## NaBaAlWO6 (F-43m)
TASK results
calculated band gap: 3.41 eV

## Gd₂O₇Pd₂ pyrochlore
r²SCAN results
volume: 12.2 Å³ per atom

## Pd₅Tl₃ (P3̄m1)
r²SCAN results
energy of formation: -0.19 eV per atom

## BiCuO₂ (P2₁/m)
r²SCAN results
shear modulus: 22 GPa
Young's modulus: 58 GPa